{"formula": "CoPt4Ni", "sg": "P4/mmm", "case": "+1.5% uniaxial strain along [100]", "xc": "r²SCAN", "density of electronic states g(E) within roughly 0.2 eV on either side of the Fermi level [states/eV per atom]": 0.786, "electron spin polarization in an energy window around E_F [%]": -53.63, "maximum site-projected spin moment [Bohr magnetons]": 2.238, "elastic strain energy [meV per atom]": 3.111, "σ (uniaxial, tension positive) [GPa]": 4.458}
{"formula": "Au7Zn", "sg": "Fm-3m", "xc": "PBEsol+SOC", "density of electronic states g(E) within roughly 0.2 eV on either side of the Fermi level [states/eV per atom]": 0.334}
{"formula": "Au4Ag", "sg": "I4/mmm", "xc": "TM", "density of electronic states g(E) within roughly 0.2 eV on either side of the Fermi level [states/eV per atom]": 0.302}
{"formula": "CaLaYZn", "sg": "I4/mmm", "xc": "GGA-PBEsol", "density of electronic states g(E) within roughly 0.2 eV on either side of the Fermi level [states/eV per atom]": 1.224, "G_VRH [GPa]": 20.37, "Young's modulus (Voigt–Reuss–Hill average) [GPa]": 50.64, "c11 [GPa]": 65.53, "c12 [GPa]": 21.94, "c13 [GPa]": 21.87}
{"formula": "NiInAs", "sg": "P4/nmm", "xc": "HSE06", "density of electronic states g(E) within roughly 0.2 eV on either side of the Fermi level [states/eV per atom]": 0.334}
{"formula": "ScZn3", "sg": "P63/mmc", "xc": "TPSS", "density of electronic states g(E) within roughly 0.2 eV on either side of the Fermi level [states/eV per atom]": 0.486}
{"formula": "Hf2W3Pt", "sg": "R-3m", "xc": "mBEEF", "density of electronic states g(E) within roughly 0.2 eV on either side of the Fermi level [states/eV per atom]": 0.793}
{"formula": "PtSn2", "sg": "Pnnm", "xc": "r²SCAN", "density of electronic states g(E) within roughly 0.2 eV on either side of the Fermi level [states/eV per atom]": 0.477, "Drude plasma energy ħω_p averaged over directions [eV]": 6.181, "ρ_0λ averaged over transport directions [10⁻¹⁶ Ω m²]": 11.22}
{"formula": "Sr2Al3Ge", "sg": "R-3m", "xc": "HSE06", "density of electronic states g(E) within roughly 0.2 eV on either side of the Fermi level [states/eV per atom]": 0.334}
{"formula": "La2PdCuGe2", "sg": "P-6m2", "xc": "GGA-PBEsol", "density of electronic states g(E) within roughly 0.2 eV on either side of the Fermi level [states/eV per atom]": 0.653, "G_VRH [GPa]": 36.10, "Young's modulus (Voigt–Reuss–Hill average) [GPa]": 95.27, "c11 [GPa]": 157.2, "c12 [GPa]": 84.82, "c13 [GPa]": 61.05}
{"formula": "TiAgCu", "sg": "I4mm", "xc": "PBEsol+SOC", "density of electronic states g(E) within roughly 0.2 eV on either side of the Fermi level [states/eV per atom]": 0.646, "maximum site-projected spin moment [Bohr magnetons]": 0.314, "max. abs. orbital moment on a single atom [Bohr magnetons]": 0.003}
{"formula": "Cs2AuCdI", "sg": "P4/nmm", "case": "at 6 GPa", "xc": "rMS-RPBEl", "remark": "doubtful", "density of electronic states g(E) within roughly 0.2 eV on either side of the Fermi level [states/eV per atom]": 0.232}
{"formula": "IrNi2GaB", "sg": "P4/mmm", "xc": "HSE06", "density of electronic states g(E) within roughly 0.2 eV on either side of the Fermi level [states/eV per atom]": 0.362}
{"formula": "Cu4ZnAl", "sg": "C2/m", "case": "+1.5% (100) biaxial strain", "xc": "HSE06", "density of electronic states g(E) within roughly 0.2 eV on either side of the Fermi level [states/eV per atom]": 0.218, "elastic strain energy [meV per atom]": 3.944, "⟨σ_∥⟩ (tension positive) [GPa]": 3.132}
{"formula": "CoCu2Al", "sg": "Pmmm", "xc": "GGA-PBEsol", "density of electronic states g(E) within roughly 0.2 eV on either side of the Fermi level [states/eV per atom]": 0.528, "⟨v_F⟩ [10⁵ m/s]": 3.307, "G_VRH [GPa]": 81.16, "Young's modulus (Voigt–Reuss–Hill average) [GPa]": 211.4, "Drude plasma energy ħω_p averaged over directions [eV]": 4.367, "ρ_0λ averaged over transport directions [10⁻¹⁶ Ω m²]": 12.69}
{"formula": "ZnNb2B6", "sg": "P6/mmm", "xc": "r2SCAN+rVV10", "density of electronic states g(E) within roughly 0.2 eV on either side of the Fermi level [states/eV per atom]": 0.184}